1. w-AlN, Y at the Al position adjacent to interstitial N ($\mathrm{Y_{Al}}$–$\mathrm{N_{i}}$), charge 0, spin 1/2, about Cs symmetry, nucleus: Al with 4 N at 1.79 to 1.88 Å, 1.79 Å from the atom with the most spin, mean of 2 alike: HSE06 hybrid DFT (remark: the isotropic part lacks core polarization) principal ²⁷Al hyperfine coupling of smallest magnitude 21.9 MHz, intermediate-magnitude principal component of A(²⁷Al) 22.8 MHz, largest-magnitude principal value of the ²⁷Al hyperfine tensor 42.1 MHz
2. α-Al$_{2}$O$_{3}$, Co in an interstitial position ($\mathrm{Co_{i}}$), charge 0, spin 1/2, about C1 symmetry, nucleus: Al with 6 O at 1.89 to 1.95 Å, 2.31 Å from the atom with the most spin: HSE06 hybrid DFT (remark: this charge is never the stable one; the isotropic part lacks core polarization) principal ²⁷Al hyperfine coupling of smallest magnitude -11.1 MHz, intermediate-magnitude principal component of A(²⁷Al) -14.8 MHz, largest-magnitude principal value of the ²⁷Al hyperfine tensor -14.9 MHz